Computed values

With hybrid DFT (HSE06), we obtain for LiGaSe2 (I-42d) a lowest optical phonon frequency at Γ (imaginary shown as negative) of 76.56 cm^-1. Calculations on MgCd2Hg2Se5 (R3m) with DFT (PBEsol) yield a lowest optical phonon frequency at Γ (imaginary shown as negative) of 18.10 cm^-1. With hybrid DFT (HSE06), we obtain for tetragonal Mg₂TiZr (P4mm) a lowest optical phonon frequency at Γ (imaginary shown as negative) of 119.4 cm^-1. With optB88-vdW, we obtain for famatinite Cu₃S₄Sb a lowest optical phonon frequency at Γ (imaginary shown as negative) of 61.42 cm^-1. Calculations on hexagonal AgCd₃La₂ (P-6m2) (at 1.5 GPa) with hybrid DFT (HSE06) yield a lowest optical phonon frequency at Γ (imaginary shown as negative) of 55.57 cm^-1. With PET-OMat-S (machine-learned potential), we obtain for rhombohedral In₂N₇Sc₂Y₃ (R3m) a lowest optical phonon frequency at Γ (imaginary shown as negative) of 56.02 cm^-1, an average κL at 300 K of 5.655 W/m-K, an in-plane (⊥ c) lattice thermal conductivity at 300 K of 6.711 W/m-K, a lattice thermal conductivity in the c direction at 300 K of 3.541 W/m-K and a lattice thermal conductivity (κxx + κyy + κzz)/3 at 300 K with one isotope per element of 5.657 W/m-K. With MACE-MPA-0 (machine-learned potential), we obtain for Mg2Ti4CN (P-3m1) a lowest optical phonon frequency at Γ (imaginary shown as negative) of 56.52 cm^-1. With DFT (r2SCAN), we obtain for tetragonal CsH₂I₄K (I422) a lowest optical phonon frequency at Γ (imaginary shown as negative) of 18.85 cm^-1. Calculations on hexagonal Si₂Y (+3.6% uniaxial strain along [1-100], other dimensions held) with SevenNet-0 (machine-learned potential) yield a lowest optical phonon frequency at Γ (imaginary shown as negative) of -36.59 cm^-1. With PET-OMat-S (machine-learned potential), we obtain for inverse perovskite InNTi₃ (+2% biaxial strain in the (001) plane) a lowest optical phonon frequency at Γ (imaginary shown as negative) of 147.7 cm^-1. Calculations on rhombohedral Bi₂Te₃ (-2.4% uniaxial strain along [1-100]) with rVV10 yield a lowest optical phonon frequency at Γ (imaginary shown as negative) of 37.84 cm^-1. Calculations on WB2 (R-3m) with DFT (PBEsol) yield a lowest optical phonon frequency at Γ (imaginary shown as negative) of 139.5 cm^-1.